r2SCAN meta-GGA predicts that CdMgS$_4$Zn$_2$ [Cm, #8] (+2.4% (001) biaxial strain, out-of-plane dimension fixed) has a static permittivity of 8.8.

DFT (PBEsol) predicts that RbK2I3 [P-3m1] has a static permittivity of 5.4.

DFT (PBEsol) gives I$_6$K$_2$RbY [R$\bar{3}$, #148] a static permittivity of 6.1.

DFT (PBEsol) gives AsBa$_4$ITe$_2$ [I4/mmm, #139] (in the Ba$_4$SbTe$_2$I lattice) (remark: doubtful) a static permittivity of 20.1.

r2SCAN meta-GGA gives NaAg3ZrSe4 [P-43m] (+2% biaxial strain in the (111) plane) a static permittivity of 7.1.

r2SCAN meta-GGA predicts that GeO$_8$Zr$_3$ [Pmmm, #47] has a static permittivity of 34.2.

r2SCAN meta-GGA predicts that zinc-blende CdTe [F-43m] (+4.5% uniaxial strain along [110]) (remark: doubtful) has a static permittivity of 11.1. When unstrained CdTe (zincblende, F-43m) is measured, the static permittivity is 10.4.

DFT (PBEsol) predicts that KLiS [P-6m2] has a static permittivity of 8.1.

DFT (PBEsol) gives Ba6In4AsP7 [P1] (remark: doubtful) a static permittivity of 21.1.

DFT (PBEsol) gives AlCLi [F$\bar{4}$3m, #216] a static permittivity of 12.6.

r2SCAN+D3(BJ)-ATM gives brookite titanium dioxide (-0.8% uniaxial strain parallel to [001]) a static permittivity of 58.5. Experiment gives unstrained TiO2 (brookite, Pbca) a static permittivity of 78 (mean over directions).

r2SCAN meta-GGA gives Be$_2$Cd$_2$MgTe$_5$ [I$\bar{4}$m2, #119] a static permittivity of 9.4.

DFT (PBEsol) predicts that AuBa$_2$LuO$_6$ [Fm$\bar{3}$m, #225] has a static permittivity of 20.8.

DFT (PBEsol) predicts that YSc3O8 [Cm] (+1.6% biaxial strain in the (010) plane, other dimensions held) has a static permittivity of 14.4.

DFT (PBEsol) predicts that KMg$_2$NaP$_2$ [P4mm, #99] has a static permittivity of 14.7.

DFT (PBEsol) gives cadmium thioaluminate (CdAl$_2$S$_4$) [I$\bar{4}$, #82] (in the CdAl$_2$Se$_4$ lattice) a static permittivity of 8.6.

DFT (PBEsol) predicts that GaPS2Se2 [C2] has a static permittivity of 10.0.

DFT (PBEsol) gives CsIr$_3$Rb$_2$Te$_6$ [Cm, #8] (remark: doubtful) a static permittivity of 14.6.

DFT (PBEsol) predicts that CsCuK$_4$O$_2$Se [P4/mmm, #123] (-0.75% uniaxial strain parallel to [001]) (remark: doubtful) has a static permittivity of 8.9.

r2SCAN meta-GGA predicts that AgGaS2 [P3m1] has a static permittivity of 32.9. Measurements on AgGaS2 (chalcopyrite, I-42d) find a static permittivity of 8.37.

DFT (PBEsol) gives Li$_2$S$_3$Si [Cmc2$_1$, #36] (P = 2 GPa) a static permittivity of 6.9.

DFT (PBEsol) predicts that BeZn3Te4 [Pm] has a static permittivity of 10.4.

r2SCAN meta-GGA predicts that BBrMg$_2$N$_2$ [C2/c, #15] has a static permittivity of 9.0.

DFT (PBEsol) predicts that zinc-blende GaN [F-43m] has a static permittivity of 10.6. In experiments on it, the static permittivity is 9.3 (zincblende).